Calculated properties

Ta(N(CH3)2)2 adsorbed on Si-terminated TaSi2(10-12) | RPBE//rev-vdW-DF2 (remark: the same calculation in rev-vdW-DF2 missed its lab check) | formation energy (against Ta(s), CH4(g), NH3(g) and H2(g)) 3.34 eV
F on O's site in amorphous Ga2O3, at an O site originally bonded to Ga at 1.86 Å, Ga at 1.94 Å, Ga at 2.05 Å, Ga at 2.08 Å, Fermi level at the conduction band minimum, against ½F2 and ½O2 | r2SCAN meta-GGA (remark: a learned potential made the glass; not checked against measurements; one site in one model; the ion has left its site, so it's more like an interstitial near a neutral vacancy) | formation energy (charge -1) 0.53 eV
NH₂* on NH-precovered Ir(111), 5.8 NH nm⁻², slab area 1.03 × 10⁻¹⁴ cm² per cell | optB88-vdW//rev-vdW-DF2 (remark: the same calculation in rev-vdW-DF2 missed its lab check on clean surfaces) | formation energy (against NH3(g) and H2(g)) 0.21 eV | change in adsorption energy from the clean surface (positive if weaker) 0.68 eV
COOH adsorbed on Mo(110) precovered with 5.3 Br per nm², 1.12 nm² cell | r²SCAN+rVV10//rev-vdW-DF2 (remark: the same calculation in rev-vdW-DF2 missed its lab check on clean surfaces; the layer rearranges into a higher form than its reference, and a lower one may exist) | formation energy (against H2O(g), CH4(g) and H2(g)) 0.98 eV | change in adsorption energy from the clean surface (positive if weaker) 0.37 eV
interstitial Cl in amorphous In-Ga-Zn oxide (In:Ga:Zn = 1:1:4), at a site where it rests at charge -1 as a chloride ion, with Cl bonded to Zn at 2.50 Å, Zn at 2.83 Å, In at 2.84 Å, Fermi level at the conduction band minimum, against ½Cl2 | HSE06 hybrid DFT (remark: a learned potential made the glass; not checked against measurements; one site in one model) | formation energy (charge -1) -1.08 eV
CH₃C(O)NC/Rh(111) | RPBE//rev-vdW-DF2 (remark: the same calculation in rev-vdW-DF2 missed its lab check) | formation energy (against CH4(g), NH3(g), H2O(g) and H2(g)) 4.65 eV
CH2C(CH2)NCHC adsorbed on Ni-terminated δ-Ni2Si(100) (axes b < a < c) | r²SCAN+rVV10//rev-vdW-DF2 (remark: the same calculation in rev-vdW-DF2 missed its lab check; the surface itself rearranges) | formation energy (against CH4(g), NH3(g) and H2(g)) 6.76 eV
CH2C(C)CHC adsorbed on Ru(0001) precovered with 9.8 O per nm², 1.02 nm² cell | rev-vdW-DF2 (remark: this method missed its lab check on clean surfaces; the layer rearranges into a higher form than its reference, and a lower one may exist) | formation energy (against CH4(g) and H2(g)) 6.28 eV | change in adsorption energy from the clean surface (positive if weaker) 1.98 eV
O_i in a-In-Zn-O (In:Zn = 1:2), at a site where it rests at charge 0 as a peroxide ion, with O bonded to Zn at 2.00 Å, Zn at 2.07 Å, In at 2.24 Å, and O bonded to In at 2.19 Å, In at 2.51 Å, Fermi level at the conduction band minimum, against ½O2 | DD-PBE0 (remark: a learned potential made the glass; not checked against measurements, and a related check on crystals missed; a single hole may be bound too weakly; one site in one model; a lower form of another sort isn't counted) | formation energy (charge -1) 0.29 eV
CN(ads) on CoAl(110) with Al/Co termination | r²SCAN+rVV10//rev-vdW-DF2 (remark: the same calculation in rev-vdW-DF2 missed its lab check; the slab's lower magnetic state isn't used) | formation energy (against CH4(g), NH3(g) and H2(g)) 1.74 eV
CHCN/Cu(111) | optB88-vdW//rev-vdW-DF2 (remark: the same calculation in rev-vdW-DF2 missed its lab check) | formation energy (against CH4(g), NH3(g) and H2(g)) 4.42 eV
intact O₂ molecule in the interstitial space of amorphous In–Ga–Zn oxide (In/Ga/Zn = 5/1/6), at a site beside a void where it rests at charge 0 as a triplet O2 molecule, with O bonded to In at 2.64 Å, and O bonded to Zn at 2.29 Å, Zn at 2.38 Å, Fermi level at the conduction band minimum, against O2 gas | HISS (remark: a learned potential made the glass; not checked against measurements, and a related check on crystals missed; without dispersion; one site in one model; includes a lasting rearrangement of the glass) | formation energy (charge -1) 0.04 eV | formation energy (charge -2) -1.31 eV
SiF₂I* on Si-terminated Mo₃Si(110) | optB88-vdW//rev-vdW-DF2 (remark: the same calculation in rev-vdW-DF2 missed its lab check) | formation energy (against HF(g), SiH4(g), HI(g) and H2(g)) -4.80 eV
Si vacancy near the interface of pseudomorphic Si₀.₇₅Ge₀.₂₅ on Si(001), 0.7 Å into the Si from interface 1, at a site bonded to 4 Si, Fermi level at the VBM of Si0.75Ge0.25, against Si | HSE06 hybrid DFT (remark: one site in one model; not checked against measurements) | formation energy (charge -2) 5.13 eV
self-trapped holes (a peroxide at charge +2) in amorphous In-Ga-Zn oxide (In:Ga:Zn = 2:1:1), on atoms within a few Å of an O site at the top of the valence band, originally bonded to Ga at 1.94 Å, Zn at 1.95 Å, In at 2.06 Å, Fermi level at the conduction band minimum, against the perfect film | HISS (remark: a learned potential made the glass; not checked against measurements, and a related check on crystals missed; one site in one model) | formation energy (charge +2) 3.64 eV
H_i in a melt-quenched a-InGaZnO₄ model, dT/dt = -270 K/ps during the quench, mean over 6 sites with 1 In + 1 Ga + 1 Zn around the hydroxyl's O, Fermi level at the conduction band minimum, against ½H2 | HSE06 hybrid DFT (remark: a learned potential made the glass; not checked against measurements) | formation energy (charge +1) -0.60 eV